Calculated properties

MACE-MPA-0 (machine-learned potential) gives the (11-20) surface of CsInO2 [P63/mmc] (6.8 Å film) a surface energy of 0.17 J/m².
HSE06@PBE gives Bi$_2$OSe$_2$(100) [#129] (8.1 Å thick film) an electron affinity of 4.32 eV.
HSE06 gives the (110) surface of zinc-blende HfC [F-43m] (14.3 Å film) a calculated smallest direct gap of 1.083 eV.
PBEsol+D3(BJ) gives As$_6$GaIn$_5$ [#8] (remark: doubtful: it includes the strain energy of another functional's geometry) an energy of formation of -0.14 eV per atom.